Calculated properties

According to r2SCAN+rVV10, free-standing monolayer h-BN with a divacancy (in a periodic sheet of 70 atoms) has a calculated gap between the filled and empty levels at Γ of 2.36 eV. According to HSE06-D3(BJ) on r2SCAN+rVV10 geometries, one Ne atom on free-standing pristine monolayer 1T-PtSe2 (in its physisorption well) has a calculated gap between the filled and empty levels at Γ (in a periodic sheet of 48 atoms) of 1.93 eV. At the HSE06-D3(BJ) on r2SCAN+rVV10 geometries level, one H2O molecule on free-standing monolayer 1H-MoS2 with one S vacancy in the upper face (in its physisorption well on the upper side) shows a calculated gap between the filled and empty levels at Γ (in a periodic sheet of 80 atoms) of 1.72 eV. At the HSE06-D3(BJ) on r2SCAN+rVV10 geometries level, one NH3 molecule on free-standing pristine hexagonal bilayer SiO2 (in its well within the opening) shows a calculated gap between the filled and empty levels at Γ (in a periodic sheet of 84 atoms) of 6.65 eV. According to HSE06-D3(BJ) on r2SCAN+rVV10 geometries, free-standing pristine monolayer 1H-WS2 (in a periodic sheet of 81 atoms) has a calculated gap between the filled and empty levels at Γ of 2.32 eV. According to r2SCAN+rVV10, one Br atom on free-standing monolayer h-BN with a divacancy (where it lands) (remark: bonds of the sheet break open) has a calculated gap between the filled and empty levels at Γ (in a periodic sheet of 70 atoms) of 1.86 eV. At the r2SCAN+rVV10 level, free-standing pristine monolayer 1H-WSe2 (in a periodic sheet of 81 atoms) shows a calculated gap between the filled and empty levels at Γ of 1.68 eV. According to HSE06-D3(BJ) on r2SCAN+rVV10 geometries, one Ar atom on free-standing monolayer 1H-MoS2 with one Mo vacancy (at the penetration transition state) has a calculated gap between the filled and empty levels at Γ (in a periodic sheet of 80 atoms) of 1.08 eV.